Calculated properties

AlP–GaAs1−xPx (x = 0.875) heterointerface on GaAs0.125P0.875(001)
functional: HSE06+SOC
band offset CBM(GaAs0.125P0.875) − CBM(AlP): 0.603 eV
band offset VBM(AlP) − VBM(GaAs0.125P0.875): -0.702 eV
calculated band gap of AlP: 2.248 eV
calculated band gap of GaAs0.125P0.875: 2.149 eV